DFT results

With r2SCAN molecular dynamics, we obtain for the recoil ejection of As from the surface of adsorbate-free GaAs(110) (kick 50° from the outward normal at a random open azimuth to the outermost As, which has 3 As-Ga bonds to the surface, 1.35 nm² cell at 0 K) (remark: not checked against measurements) an est. post-escape outward K.E. of As (recoil energy 10.06 eV) of 0.54 eV and an est. post-escape outward K.E. of As (recoil energy 12.99 eV) of 2.78 eV.